{"compound": "2H-molybdenum(IV) selenide", "system": "substitutional Sn on the Se site", "method": "r2SCAN+rVV10", "distance from the Sn atom to its nearest neighbour, Mo (charge 0) [Å]": 2.87, "displacement of the Sn atom from the lattice site (charge 0) [Å]": 0.46}